Computed values

O4SnZr (Cmmm, #65), (010)-oriented surface
functional: r2SCAN+rVV10
surface energy per unit area: 1.52 J m⁻²

Bi2S2ICl (Pmm2), (001) surface
functional: r2SCAN+D4
surface energy per unit area: 0.13 J m⁻²